| Formula | Space group | System | Method | Result |
|---|---|---|---|---|
| Mg5ZnO6 | C2/m, no. 12 | - | PBEsol+U | CBM effective mass 0.33 mₑ |
| Mg2HfSnO6 | I4/m, no. 87 | - | MACE-MPA-0 (machine-learned potential) | lowest optical phonon frequency at Γ (imaginary shown as negative) -276.3 cm-1 |
| LiBiO2 | R-3m, no. 166 | - | SevenNet-l3i5 (machine-learned potential) | bulk modulus B 75 GPa |
| NaCdSb | Pnma, no. 62 | biaxially strained by -0.8% in the (001) plane | PBEsol | lowest optical phonon frequency at Γ (imaginary shown as negative) 34.77 cm-1 |
| BaLa2ZrO6 | P21/c, no. 14 | - | PBEsol | CBM effective mass 0.65 mₑ |
| SiGe5 | I-4m2, no. 119 | at p = 4.5 GPa | PET-OMAD-S (machine-learned potential) | V/N 21.0 Å3/atom |
| MoReS2Te2 | Imm2 | -1.2% biaxial strain in the (001) plane | r2SCAN+rVV10 | electronic density of states near the Fermi level (within about 0.4 eV) 0.380 states/eV per atom |
| HfGe2NbO8 | C222, no. 21 | +2.4% [010] uniaxial strain | PET-OMat-S (machine-learned potential) | strain energy Es 3.445 meV per atom; uniaxial normal stress (compression negative) 3.535 GPa |
| Ge (germanium) | P63/mmc, no. 194 | - | WC | lowest optical phonon frequency at Γ (imaginary shown as negative) -37.06 cm-1 |
| AgAl5Te8 | F-43m, no. 216 | - | MS2 | V/N 27.6 Å3/atom |
| SnSi3C4 | P3m1, no. 156 | biaxially strained by +2% in the (0001) plane | PBEsol | strain energy Es 13.40 meV per atom; mean in-plane stress (negative in compression) 8.949 GPa |
| Au3In3Sb2 | Pmm2, no. 25 | - | PBE | computed electronic band gap 0.00 eV |